{"formula": "SnSSe-on-PtSe₂ bilayer with the SnSSe layer ordered S-Sn-Se upward, in the intermediate stacking midway between AbC AcB and AbC BaC", "case": "site order bottom to top, uppercase = anion, coherently strained layers", "xc": "optB86b-vdW", "remark": "not checked against measurements; rough, as the gap is nearly or fully closed", "electrostatic potential difference (vacuum above minus vacuum below) [mV]": 301.0}